Within DFT-PBEsol, a (100) film of BaZn2Sn2 (about 7 Å thick, with Na for the outermost Ba) is found to have a mean distance to the nearest neighbour of 2.839 Å, a height between the outermost atoms of 5.163 Å and a distance from a replaced site to the nearest atom of the rest of the film of 3.363 Å.
Within DFT-PBEsol, the (110) surface plane of thortveitite-type scandium disilicate (d_slab = 5.1 Å) is found to have a mean distance to the nearest neighbour of 1.714 Å, a distance between the film's outermost nuclei of 4.050 Å and a shortest distance between two atoms of 1.637 Å.
Within DFT-PBEsol, the (110) surface plane of NiAl4 (I4/m, #87) (d_slab = 17.3 Å) is found to have a mean distance to the nearest neighbour of 2.531 Å, a distance between the film's outermost nuclei of 16.25 Å and a shortest distance between two atoms of 2.417 Å.
Within DFT-PBE, the (11-20) surface plane of MnFeTe2 (P-3m1, #164) (d_slab = 4.1 Å) is found to have a mean distance to the nearest neighbour of 2.672 Å, a distance between the film's outermost nuclei of 3.154 Å and a shortest distance between two atoms of 2.671 Å.
The (11-20) surface plane of LaY3O6 (P3m1, #156) (d_slab = 3.7 Å) was studied in DFT-r2SCAN, where its mean distance to the nearest neighbour equals 2.141 Å, its distance between the film's outermost nuclei equals 2.272 Å and its shortest distance between two atoms equals 2.093 Å.
Within DFT-PBE, the (100) surface plane of Li2AgAlN2 (Pmn21, #31) (d_slab = 8.0 Å) (remark: doubtful: the cells may differ in a second way, such as a distortion that only some of them made, so their differences needn't come from the stated change) is found to have a mean distance to the nearest neighbour of 1.944 Å, a distance between the film's outermost nuclei of 8.445 Å and a shortest distance between two atoms of 1.827 Å.
The (110) surface of AlSb (F-43m) (11.0 Å film) was studied in DFT-r2SCAN, where its mean distance to the nearest neighbour equals 2.660 Å, its distance between the film's outermost nuclei equals 9.241 Å and its shortest distance between two atoms equals 2.639 Å.
The (110) surface plane of zincblende titanium monocarbide (d_slab = 6.7 Å) was studied in DFT-PBE, where its mean distance to the nearest neighbour equals 1.982 Å, its distance between the film's outermost nuclei equals 4.860 Å and its shortest distance between two atoms equals 1.974 Å.
Within DFT-PBEsol, the (010) surface of HfTaNbC3 (Imm2) (4.5 Å film) is found to have a mean distance to the nearest neighbour of 2.159 Å, a distance between the film's outermost nuclei of 2.303 Å and a shortest distance between two atoms of 2.104 Å.
A two-dimensional crystal of rucklidgeite (PbBi2Te4) (1 layer thick) was studied in rev-vdW-DF2, where its mean distance to the nearest neighbour equals 3.140 Å, its height between the outermost atoms equals 11.41 Å and its lattice constant a equals 4.438 Å.
The (100) surface plane of Zn2Sn2GeO8 (C2/m, #12) (d_slab = 15.6 Å) was studied in DFT-PBEsol, where its mean distance to the nearest neighbour equals 1.941 Å, its distance between the film's outermost nuclei equals 14.28 Å and its shortest distance between two atoms equals 1.874 Å.
A slab model of the (010) surface of TiPtSi2 (ca. 13 Å thick, in the ordered crystal's own setting, outermost Pt sites occupied by Pd) was studied in DFT-PBE, where its mean distance to the nearest neighbour equals 2.500 Å, its height between the outermost atoms equals 11.95 Å and its distance from a replaced site to the nearest atom of the rest of the film equals 2.433 Å.
A sheet of 1T-SnSe2 (P-3m1) (3 layers) was studied in PBE+D3(BJ), where its mean distance to the nearest neighbour equals 2.726 Å, its height between the outermost atoms equals 15.24 Å and its mean spacing of the layers equals 6.027 Å.
Within DFT-PBE, the (10-10) surface plane of palladium ditelluride (P-3m1, #164) (d_slab = 14.2 Å) is found to have a mean distance to the nearest neighbour of 2.680 Å, a distance between the film's outermost nuclei of 12.89 Å and a shortest distance between two atoms of 2.671 Å.
Within DFT-PBEsol, the (110) surface plane of half-Heusler LuAuSn (d_slab = 7.0 Å) is found to have a mean distance to the nearest neighbour of 2.819 Å, a distance between the film's outermost nuclei of 4.956 Å and a shortest distance between two atoms of 2.780 Å.
The (11-20) surface plane of CoCu (P-6m2, #187) (d_slab = 8.6 Å) was studied in DFT-PBEsol, where its mean distance to the nearest neighbour equals 2.377 Å, its distance between the film's outermost nuclei equals 7.411 Å and its shortest distance between two atoms equals 2.289 Å.
The (10-11) surface plane of Sb3In2 (P-3m1, #164) (d_slab = 10.7 Å) was studied in DFT-PBE, where its mean distance to the nearest neighbour equals 2.991 Å, its distance between the film's outermost nuclei equals 9.414 Å and its shortest distance between two atoms equals 2.880 Å.
Within DFT-PBEsol, the (001) surface plane of monoclinic silver(I) telluride (d_slab = 11.4 Å) is found to have a mean distance to the nearest neighbour of 2.753 Å, a distance between the film's outermost nuclei of 9.267 Å and a shortest distance between two atoms of 2.696 Å.
The (010) surface plane of MnIrSi (Pnma, #62) (d_slab = 5.8 Å) was studied in DFT-PBE, where its mean distance to the nearest neighbour equals 2.432 Å, its distance between the film's outermost nuclei equals 4.114 Å and its shortest distance between two atoms equals 2.343 Å.
The (110) surface of PtPdNi2 (Pmmm) (8.7 Å film) was studied in DFT-PBE, where its mean distance to the nearest neighbour equals 2.604 Å, its distance between the film's outermost nuclei equals 6.616 Å and its shortest distance between two atoms equals 2.585 Å.
The (100) surface plane of TaNi3 (Pmmn, #59) (d_slab = 8.5 Å) was studied in DFT-PBE, where its mean distance to the nearest neighbour equals 2.511 Å, its distance between the film's outermost nuclei equals 6.369 Å and its shortest distance between two atoms equals 2.459 Å.
Within DFT-PBE, the (010) surface plane of PtNiSi2 (Pmc21, #26) (d_slab = 11.7 Å) is found to have a mean distance to the nearest neighbour of 2.336 Å, a distance between the film's outermost nuclei of 10.42 Å and a shortest distance between two atoms of 2.286 Å.
A two-dimensional crystal of Cd2I2BrCl was studied in DFT-r2SCAN, where its mean distance to the nearest neighbour equals 2.811 Å, its height between the outermost atoms equals 3.585 Å, its lattice constant a equals 8.282 Å, its lattice constant b equals 14.10 Å, its mean distance from I to its 3 nearest neighbours equals 2.972 Å and its mean distance from Br to its 3 nearest neighbours equals 2.820 Å.
Within DFT-PBEsol, the (001) surface of Al4GeO8 (C2/m) (15.1 Å film) is found to have a mean distance to the nearest neighbour of 1.797 Å, a distance between the film's outermost nuclei of 14.40 Å and a shortest distance between two atoms of 1.725 Å.
Within DFT-PBEsol, the (010) surface of NiAl3 (C2/m) (4.2 Å film) is found to have a mean distance to the nearest neighbour of 2.590 Å, a distance between the film's outermost nuclei of 3.009 Å and a shortest distance between two atoms of 2.436 Å.
Within DFT-PBEsol, the (110) surface of Cd2V2O7 (C2/m) (5.4 Å film) is found to have a mean distance to the nearest neighbour of 1.796 Å, a distance between the film's outermost nuclei of 4.358 Å and a shortest distance between two atoms of 1.697 Å.
The (001) surface plane of caesium telluride (Pnma, #62) (d_slab = 11.4 Å) was studied in DFT-PBEsol, where its mean distance to the nearest neighbour equals 3.648 Å, its distance between the film's outermost nuclei equals 9.470 Å and its shortest distance between two atoms equals 3.589 Å.
A slab model of the (110) surface of NaBi (roughly 7 Å in thickness, a {100} face of the cubic parent, outermost sodium substituted with lithium) was studied in DFT-PBE, where its mean distance to the nearest neighbour equals 3.355 Å, its height between the outermost atoms equals 4.713 Å and its distance from a replaced site to the nearest atom of the rest of the film equals 3.338 Å.
The (100) surface of Sr2ZrTiO6 (I4/m) (5.6 Å film) was studied in DFT-PBEsol, where its mean distance to the nearest neighbour equals 2.002 Å, its distance between the film's outermost nuclei equals 4.772 Å and its shortest distance between two atoms equals 1.762 Å.
Within DFT-PBE, the (010) surface plane of Zn4SSeTe2 (Cm, #8) (d_slab = 6.3 Å) is found to have a mean distance to the nearest neighbour of 2.428 Å, a distance between the film's outermost nuclei of 4.708 Å and a shortest distance between two atoms of 2.286 Å.
Within DFT-PBEsol, the (110) surface plane of Li2ZnGe (F-43m, #216) (d_slab = 8.6 Å) is found to have a mean distance to the nearest neighbour of 2.555 Å, a distance between the film's outermost nuclei of 7.659 Å and a shortest distance between two atoms of 2.489 Å.
Within DFT-PBEsol, the (100) surface of Nb2C (Pnma) (5.4 Å film) is found to have a mean distance to the nearest neighbour of 2.106 Å, a distance between the film's outermost nuclei of 4.007 Å and a shortest distance between two atoms of 2.080 Å.